formula & space group & theory & result \\
\hline
CaScOsO6 & P-31c & r²SCAN & spontaneous magnetization 0.099 T; spin polarisation P(EF) 100 % \\
BiAlSe & P21/m, monoclinic & r²SCAN+rVV10 & calculated smallest direct band-gap energy Eg,dir 0.95 eV; calculated band gap in the presence of spin-orbit coupling 0.27 eV \\